DD-r2SCAN run on quartz (SiO2) (space group #154), germanium substituting for silicon (Ge(Si)), total magnetization (μB): 0 for q = 0, 1 for q = -1 (remark: the same atoms are lower as another defect; one vibration describes it poorly; from an extrapolated curve; such values missed their lab check) finished: Huang-Rhys parameter for charge state -1, from the relaxed geometry of charge state 0 = 84
HISS run on β-Si3N4 (space group #176), carbon interstitial (C(i)), total magnetic moment 1 μB for q = -1 and 0 μB for q = -2, metastable configuration at q = -2 (remark: one vibration describes it poorly; such values missed their lab check) finished: Huang-Rhys parameter for charge state -1, from the relaxed geometry of charge state -2 = 40, effective phonon energy ħΩ in charge state -1, along the -1/-2 configuration coordinate = 42 meV, Huang-Rhys parameter for charge state -2, from the relaxed geometry of charge state -1 = 31, effective phonon energy ħΩ in charge state -2, along the -1/-2 configuration coordinate = 30 meV, photoluminescence linewidth at 0 K for recombination of a conduction-band electron with the defect in charge state -1 = 0.44 eV, PL FWHM (0 K, hole capture, initial charge -2) = 0.56 eV
r2SCAN run on monoclinic HfO2, nitrogen interstitial (N(i)), total magnetic moment 0 μB for q = +1 and 1 μB for q = 0, metastable configuration at q = 0 (remark: one vibration describes it poorly; such values missed their lab check) finished: Huang-Rhys parameter for charge state +1, from the relaxed geometry of charge state 0 = 34, effective phonon energy ħΩ in charge state +1, along the +1/0 configuration coordinate = 41 meV, effective phonon energy ħΩ in charge state 0, along the +1/0 configuration coordinate = 31 meV